Calculations on electrons in monoclinic Ca2BiScO6 in P21/c, monoclinic with r2SCAN with spin–orbit coupling yield a thermoelectric power at 900 K and a carrier density of 1e+18 cm⁻³ of -680 μV K⁻¹, a thermoelectric power at 900 K and a carrier density of 1e+19 cm⁻³ of -483 μV K⁻¹, a thermoelectric power at 900 K and a carrier density of 1e+20 cm⁻³ of -294 μV K⁻¹ and a thermoelectric power at 900 K and a carrier density of 1e+21 cm⁻³ of -135 μV K⁻¹.

With HSE06 with spin–orbit coupling, we obtain for electrons in triclinic Y6NiBr10 in P-1, triclinic a thermoelectric power at 900 K and a carrier density of 1e+18 cm⁻³ of -423 μV K⁻¹, a thermoelectric power at 900 K and a carrier density of 1e+19 cm⁻³ of -483 μV K⁻¹, a thermoelectric power at 900 K and a carrier density of 1e+20 cm⁻³ of -300 μV K⁻¹ and a thermoelectric power at 900 K and a carrier density of 1e+21 cm⁻³ of -112 μV K⁻¹.

With r2SCAN with spin–orbit coupling, we obtain for holes in tetragonal Zr2Ni2GaBi in I-42d, tetragonal (remark: The undoped crystal's own electrons and holes change the coefficient by 10 μV/K or more up to 10¹⁹ per cm³ at 600 K and up to 10²⁰ at 900 K, and the second set's often at heavier doping and lower temperature too. Those values, of which some even have their sign reversed, hang on the gap, and on giving electrons and holes the same relaxation time. HSE06 gives these bands a gap of 0.60 eV) a thermoelectric power at 900 K and a carrier density of 1e+18 cm⁻³ of -182 μV K⁻¹, a thermoelectric power at 900 K and a carrier density of 1e+19 cm⁻³ of 13 μV K⁻¹, a thermoelectric power at 900 K and a carrier density of 1e+20 cm⁻³ of 357 μV K⁻¹ and a thermoelectric power at 900 K and a carrier density of 1e+21 cm⁻³ of 190 μV K⁻¹.

Calculations on electrons in trigonal Cd3Te2S in P3m1, trigonal with r2SCAN with spin–orbit coupling (remark: The undoped crystal's own electrons and holes change the coefficient by 10 μV/K or more up to 10¹⁸ per cm³ at 600 K and up to 10¹⁹ at 900 K, and the second set's often at heavier doping and lower temperature too. Those values hang on the gap, and on giving electrons and holes the same relaxation time. r2SCAN usually makes a gap too narrow. HSE06 gives these bands a gap of 0.70 eV) yield a thermoelectric power at 900 K and a carrier density of 1e+18 cm⁻³ of -167 μV K⁻¹, a thermoelectric power at 900 K and a carrier density of 1e+19 cm⁻³ of -185 μV K⁻¹ and a thermoelectric power at 900 K and a carrier density of 1e+20 cm⁻³ of -77 μV K⁻¹.